DFT results

Crystal  Symmetry  System  Functional  Remark  Result
WAg(100) surface  Cmme, #67  6.3-Å-thick slab  PBEsol  -  mean density of states in a window of roughly ±0.2 eV centred on EF 0.578 states/eV per atom
NbV2C2(11-20) surface  R-3m, #166  7.5-Å-thick slab  HSE06  -  mean density of states in a window of roughly ±0.2 eV centred on EF 0.249 states/eV per atom; spin polarisation of the electronic states near the Fermi level 5.54 %; largest atomic spin magnetic moment 1.081 μ_B
CaSc2Pd2  P4/mbm  (100) surface, 7.8 Å film  r2SCAN  -  mean density of states in a window of roughly ±0.2 eV centred on EF 0.871 states/eV per atom
U2RhC2(001) surface  I4/mmm, #139  18.5-Å-thick slab  PBEsol  -  mean density of states in a window of roughly ±0.2 eV centred on EF 1.643 states/eV per atom; spin polarisation of the electronic states near the Fermi level 57.07 %; largest atomic spin magnetic moment 0.996 μ_B
LaPt2Zn4(001) surface  P42/mnm, #136  10.5-Å-thick slab  PBEsol  doubtful  mean density of states in a window of roughly ±0.2 eV centred on EF 0.526 states/eV per atom
TiMnRh2(110) surface  P4/mmm, #123  8.7-Å-thick slab  LDA  -  mean density of states in a window of roughly ±0.2 eV centred on EF 0.811 states/eV per atom; spin polarisation of the electronic states near the Fermi level 14.56 %; largest atomic spin magnetic moment 3.685 μ_B
Ru2Ni3Cu2(11-20) surface  R3m, #160  6.4-Å-thick slab  r2SCAN  -  mean density of states in a window of roughly ±0.2 eV centred on EF 0.946 states/eV per atom; spin polarisation of the electronic states near the Fermi level -38.64 %; largest atomic spin magnetic moment 0.819 μ_B
RhCo3Pt  -  (11-20) slab, thickness: approx. 8 Å  r2SCAN  -  mean density of states in a window of roughly ±0.2 eV centred on EF 0.916 states/eV per atom; spin polarisation of the electronic states near the Fermi level -55.24 %; largest atomic spin magnetic moment 2.155 μ_B